the gas-phase dissociative ionization e⁻ + CH2(SiMe3)2 → (CH3)3SiCH2Si(CH2)(CH3)2 + H⁺ + 2 e⁻, parent molecule: bis(trimethylsilyl)methane
functional: CCSD(T)//ωB97X-D3(BJ)
remark: not checked against measurements
thermochemical threshold E_th(0 K): 17.90 eV

hydroxylated (-111) face of monoclinic-phase HfO2 bearing 2.3 terminal and 2.3 bridging OH groups per square nanometer, surface Hf atom (bonded to 7 O; 1.8 Å below the adsorbate-free surface's top heavy atom) beside intact adsorbed Hf(OMe)4, surface coverage 0.76 nm⁻²
functional: r²SCAN ΔSCF on r²SCAN+rVV10 geometries
remark: its lab check passed, but had no case like this; its calibration, in a metal, may not carry over; a bond of the surface opens; less sure for a transition metal in a compound
binding energy E_b of the hafnium 4f7/2 level with respect to the vacuum level of the surface without adsorbates (calibrated to one measured line): 21.35 eV

bare Cu(111), (diethylamino)trimethylsilane adsorbed, 0.88 nm² cell
functional: transition-state theory on r²SCAN+rVV10
Arrhenius activation energy of molecular desorption at 250 °C: 0.85 eV
log10 of the pre-exponential for desorption of the adsorbed molecule without reaction, in s⁻¹, at 250 °C: 17.6
log10 of the rate coefficient for molecular desorption in s⁻¹ at 150 °C: 7.4
log10 of the rate coefficient for molecular desorption in s⁻¹ at 250 °C: 9.4
log10 of the rate coefficient for molecular desorption in s⁻¹ at 350 °C: 10.7
log10 of the rate coefficient for molecular desorption in s⁻¹ at 450 °C: 11.6

θ-CuAl2 (101)[010] symmetric tilt grain boundary with Mg replacing Al, solute coverage of 1.08 nm⁻²
functional: DFT-r2SCAN
remark: not checked against measurements; a lower structure of the clean boundary exists
segregation energy at the most favorable site relative to the corresponding bulk CuAl2 site, negative if segregating: -0.29 eV

alpha-Hf, at the r2SCAN equilibrium geometry
functional: HSE06 + Boltzmann transport with a constant relaxation time
remark: the same calculation in r2SCAN missed its lab check on Hall coefficients for a constant mean free path
ordinary R_H (B ∥ a, B → 0, 295 K): -2.88 ×10⁻¹⁰ m³/C
initial slope dρ_H/dB of the ordinary Hall resistivity at 295 K for B ∥ c (negative if electron-like): -0.508 ×10⁻¹⁰ m³/C
direction-averaged initial slope dρ_H/dB of the ordinary Hall resistivity at 295 K (negative if electron-like): -2.09 ×10⁻¹⁰ m³/C

a-In-Zn-O (cation ratio In:Zn = 5:1), O atom (neighbours In at 2.08 Å (which has 4 O), In at 2.12 Å (6 O), Zn at 2.24 Å (5 O), In at 2.25 Å (6 O); 2.97 Å from the defect) at an O vacancy (charge +1; the missing O was bonded to 3 In; nearest metals In at 1.8 Å, In at 2.0 Å, In at 2.2 Å, In at 3.6 Å and In at 3.6 Å)
functional: DFT-r2SCAN
remark: not checked against measurements; a learned potential made the glass; this form is never the stable one in HSE06
¹⁷O isotropic hyperfine coupling constant: -22.9 MHz
principal ¹⁷O HFCC (smallest in magnitude): -11.7 MHz
principal ¹⁷O HFCC (middle in magnitude): -11.9 MHz
oxygen-17 principal hyperfine parameter A of largest magnitude: -45.1 MHz

gaseous SnF3(NH2)⁺, doublet, cation of: amidotrifluorotin
functional: ωB97X-D3(BJ)
zero-point energy: 0.819 eV
lowest harmonic vibrational wavenumber: 37 1/cm
highest harmonic vibrational frequency: 3519 1/cm

α-cristobalite SiO2(101) with 4.9 F per nm², after adsorbing 3.7 HF per nm², 1.63 nm² cell
functional: r²SCAN+rVV10
remark: a rebuilt layer, which a real surface needn't reach
mean Bader charge on the unmodified surface, lifted O bonded to 1 added H: -1.68 e
mean Bader charge of lifted surface O bonded to 1 H from the added atoms, after modification: -1.46 e
average length of the intact O–Si back bonds before surface modification (lifted surface O bonded to 1 added H): 1.615 angstrom
mean intact O–Si back-bond length after modification for a raised surface O atom bound to 1 added H: 1.600 angstrom

CO adsorbed on bare Rh(111), coverage 1.01 per nm², intact
functional: rev-vdW-DF2
remark: the same calculation in r2SCAN+rVV10 missed its lab check
adsorption energy, negative when adsorption is favourable: -2.08 eV

gas-phase reaction Al(C2H5)3 → AlH(C2H5)2 + C2H4
functional: RPBE//PBE0-D3(BJ)
remark: the same calculation in ωB97M-V missed its lab check on main-group barriers
activation enthalpy of an individual reaction step at 298 K: 113.1 kJ mol⁻¹

Sc(C2H4)Cl2/Al3Sc(111) with mixed Al/Sc termination
functional: rev-vdW-DF2
remark: this method missed its lab check
energy of formation from Sc(s), CH4(g), HCl(g) and H2(g): -3.44 eV

AlN(10-10), with one F on each top Al and one H on each top N, after adsorbing 6.5 HF per nm², reaction HF(g) → HF(surface, split or whole), periodic surface cell, 0.93 nm² in area
functional: rev-vdW-DF2//r²SCAN+rVV10
remark: not checked against measurements; a rebuilt layer, which a real surface needn't reach
mean energy change of the reaction on going from zero to this coverage: -1.15 eV
mean ΔE_rxn from 4.3 nm⁻² up to this coverage: -1.41 eV

TiN (100), bare, inhibitor layer of 1,2-ethanedithiol (bound by ethanedithiol → C2H5S2* + ½ H2), in-plane cell area 1.78 nm², areal density of 0.6 molecules/nm²
functional: r²SCAN+rVV10
fractional surface coverage by the molecules' van der Waals spheres: 0.16
diameter of the largest opening between the molecules: 12.1 angstrom
mean molecular height above the surface, measured to the topmost atom: 4.6 angstrom

wurtzite ZnO containing 4.17 at.% beryllium relative to total cations, zero stress, one Zn46Be2O48 special quasirandom structure (SQS)
functional: DFT (LDA)
remark: not checked against measurements
longitudinal wave velocity along the c axis at constant electric displacement: 6.69 km s⁻¹

amorphous InGaZnO4, O atom (bonded to 1 In, 1 Ga and 2 Zn; 3.94 Å from the defect) at interstitial H (charge -1; as H on metal; nearest metals In at 1.8 Å, In at 2.0 Å, Ga at 2.7 Å, Zn at 2.7 Å and Zn at 3.0 Å)
functional: DFT-r2SCAN
remark: not checked against measurements; a learned potential made the glass; usually not the lowest form at this charge; includes a lasting rearrangement of the glass; without the cell's charged background, about 0.2 eV higher per unit of positive charge; with the core hole its sign may differ
initial-state ΔBE(O 1s) vs. the O mean in the defect-free film: 0.27 eV
O 1s BE shift (initial state only, same atom, defective minus pristine): 0.01 eV

wurtzite AlN containing 16.7 at.% boron relative to total cations, (0001) film, -1% epitaxial strain, one Al40B8N48 SQS supercell, single-domain state
functional: r²SCAN+rVV10
remark: not checked against measurements
e31: -0.51 C/m²
e15: -0.26 C/m²
e31,f: -0.73 C/m²

2H-MoS2 [P63/mmc], Pt on Mo's site
functional: r²SCAN+rVV10 with HSE06 band edges
remark: a charge may not be stable
lowest stable net charge: -2 e

the gas-phase dissociative electron attachment e⁻ + Mg(OH)(OiPr) → Mg(OH) + OiPr⁻
functional: B2GP-PLYP-D3(BJ)//ωB97X-D3(BJ)
remark: not checked against measurements
thermochemical threshold E_th(0 K): 2.35 eV

the reaction TaCp(CO)4* → Ta(cyclo[CCHCHCHCH])(CO)4* + H* on Si-terminated TaSi2(10-12)
functional: rev-vdW-DF2
remark: this method missed its lab check; the surface itself rearranges
barrier height from the adsorbed reactant to the transition state: 0.97 eV
E_a,app (from the gas-phase reactant): -0.22 eV

amorphous InGaZnO_x (In/Ga/Zn molar ratio 3/1/1), O atom (neighbours In at 2.07 Å (which has 5 O), In at 2.10 Å (5 O), In at 2.24 Å (6 O), In at 2.33 Å (6 O)), quenched structure 1, no defects, broadening of 1 eV, energy axis shifted so the ZnO peak matches experiment
functional: LAK with a full core hole on r²SCAN geometries
remark: not checked against measurements; a learned potential made the glass
O K-edge XAS peak cross-section (1st of 2 peaks): 1.07 Mb
X-ray absorption cross-section σ at the 2nd of 2 O K-edge peaks: 0.61 Mb

interstitial H in a stack of monoclinic HfO2(010) between Mo(110) electrodes with 5.6 more O per nm², electrode side of interface 1, 3.3 Å from the interface, 9.4×10¹³ /cm²
functional: DFT-r2SCAN
remark: one site in one model; only its sign was checked against measurements
change in electron barrier height, ΔΦ_B,n (positive = higher EWF): -0.01 eV

β-Si3N4, Fe interstitial defect, charge -2, spin 1, about Cs symmetry, nucleus: N with 4 Si at 1.80 to 1.89 Å, 2.78 Å from the atom with the most spin
functional: DD-PBE0 on HSE06 geometries
¹⁴N isotropic hyperfine coupling constant: -5.89 MHz
dipolar hyperfine coupling T of ¹⁴N (A∥ = A_iso + 2T): -0.91 MHz
spin density integrated over the atom's Voronoi cell: -0.085 electrons

aqueous equilibrium [Ir(OH)5(H2O)]²⁻ ⇌ [Ir(OH)6]³⁻ + H⁺
functional: ωB97M-V/SMD//B3LYP-D4 with no outer waters and a literature proton hydration energy
remark: this method missed its lab check; the method's mean absolute error on like measurements is 4.1 log units
dissociation constant (pKa, 25 °C): 15.6
Δ_rG° at 25 °C: 89.1 kJ mol⁻¹

cubic Y2O3 [Ia-3], F on O's site, charge 0, spin 1/2, about C1 symmetry, nucleus: O with 4 Y at 2.21 to 2.29 Å, 2.21 Å from the atom with the most spin
functional: PBEsol on HSE06 geometries
remark: this charge is never the stable one
isotropic ¹⁷O hyperfine constant A_iso: -11.2 MHz
¹⁷O dipolar hyperfine coupling T (A∥ = a_iso + 2T): -3.05 MHz
quadrupolar coupling constant χ of oxygen-17: 0.77 MHz
spin density integrated over the atom's Voronoi cell: 0.054 electrons